HfO2(-111) (monoclinic, clean surface), surface Hf atom (bonded to 6 O, and to Cl of the adsorbate; 1.4 Å below the adsorbate-free surface's top heavy atom; one of 3 alike) beside the adsorbed product of the step HfCl4 → HfCl3* + Cl*, coverage = 0.76/nm2 / r2SCAN+rVV10 (remark: the product may have lower forms) / shortest Hf–O bond length 2.08 angstrom / largest bond length d(Hf–O) 2.15 angstrom / substrate–adsorbate bond distance d(Hf–Cl) 2.77 angstrom